Simulation summary

When cobalt monosilicide (CoSi) [No. 62] is calculated with GGA-PBEsol, the atomic volume is 11.3 Å³/atom.